Calculations on ordered Cd0.5Zn0.5In2SnAs4 [P-4] with rev-vdW-DF2 yield a calculated density of 5.44 g/cm3 and a signed distance to the hull of all other phases (positive above) of 6 meV per atom.